DFT results

At the HSE06 level, a Ge dangling bond (backed by two Ge and one O) with B in place of the Ge near the interface of Al2O3 on Ge(001) (0.8 Å into the Ge from interface 1, the upper (001) face of Ge against Al2O3) (remark: one site in one model; shallow levels aren't counted; the defect moves or rebonds away from this site) shows a stable charge with the Fermi level at the VBM of Ge of 0.00 e and a stable charge with the Fermi level at the CBM of Ge of -2 e.
At the TASK level, a Ge dangling bond (backed by two Ge and one O) near the interface of GeO2 on Ge(001) (0.8 Å into the Ge from interface 1) (remark: one site in one model; shallow levels aren't counted) shows a stable charge with the Fermi level at the VBM of Ge of 0.00 e and a stable charge with the Fermi level at the CBM of Ge of -1 e.